{"compound": "cubic BiXeBr3", "space_group": "I4_132", "method": "r2SCAN", "heat of formation [eV per atom]": -0.68}
{"compound": "Tl2PbOF2", "space_group": "P4/nmm", "method": "r2SCAN+rVV10", "heat of formation [eV per atom]": -1.67}
{"compound": "monoclinic boron oxide (B2O3)", "space_group": "P2_1", "method": "r2SCAN+rVV10", "net magnetization [μB/atom]": 0.00}
{"compound": "tetragonal CsWCl5", "space_group": "P4/m", "method": "r2SCAN+U", "V/N [Å³/atom]": 33.1}
{"compound": "rhombohedral KCrF6", "space_group": "R-3", "method": "r2SCAN+U", "calculated density [g/cc]": 3.10, "decomposition energy (negative if stable) [meV atom⁻¹]": -51}
{"compound": "hexagonal Mn2CuSb2", "space_group": "P-6m2", "method": "r2SCAN+rVV10", "net magnetization [μB/atom]": 1.55}
{"compound": "cubic ZnFe5O8", "space_group": "F-43m", "system": "transition: Curie", "method": "r2SCAN+U fit to orders", "Curie–Weiss temperature Θ_CW from exchange parameters fitted to magnetic orderings [K]": -233, "spin-wave bandwidth from exchange constants fitted to magnetic orderings [meV]": 79, "spin stiffness D (fit to magnetic orderings) [meV Å²]": 44}
{"compound": "rhombohedral Er2Ir5B2", "space_group": "R-3m", "method": "PBE", "G-modulus [GPa]": 96.9, "Young's modulus [GPa]": 253}
{"compound": "monoclinic Na2MgMn4Cl13", "space_group": "C2/m", "method": "r2SCAN+U", "V/N [Å³/atom]": 23.8}
{"compound": "CdI2-type lead iodide", "method": "r2SCAN", "calculated density [g/cc]": 5.64, "decomposition energy (negative if stable) [meV atom⁻¹]": -768, "cohesive energy of the solid [eV per atom]": 2.54, "observed": "density = 6.16 g/cm³ (hexagonal (brucite type)), cohesive energy = 2.02 eV per atom (heats of formation)"}
{"compound": "BaSr2Ag3P3", "space_group": "P63/mmc", "method": "r2SCAN", "calculated density [g/cc]": 5.55, "decomposition energy (negative if stable) [meV atom⁻¹]": 1, "cohesive energy of the solid [eV per atom]": 3.60}
{"compound": "orthorhombic Li5PO", "space_group": "Cmc2_1", "method": "HSE06", "computed band gap [eV]": 2.44}